[PBEsol] interstitial C at the asymmetric 35.4° grain boundary (1 -4 1)/(-11 -4 5) (Σ27) in fcc Cu, site ranked 59 of 65 from the most stable by a learned potential, 1.23 solute atoms per nm² (remark: not checked against measurements): solute segregation energy with respect to the most stable solute site in bulk Cu (negative for attraction) = -0.14 eV